Heusler Co₂NbGa by r²SCAN+rVV10 -> E_AFM − EFM at the same geometry 126.2 meV per magnetic atom, change in ferromagnetic stabilization energy per 1% increase in volume -3.15 meV per magnetic atom, ratio of magnetic moment magnitudes, parallel to antiparallel spin order 0.91, excess volume ΔV/V of the FM configuration over the antiparallel configuration -0.93 %
HoFeB₄ in #55 by r²SCAN (remark: 4f moments left out) -> E_AFM − EFM at the same geometry -3.1 meV per magnetic atom, change in ferromagnetic stabilization energy per 1% increase in volume 0.77 meV per magnetic atom, ratio of magnetic moment magnitudes, parallel to antiparallel spin order 1.01, excess volume ΔV/V of the FM configuration over the antiparallel configuration 0.11 %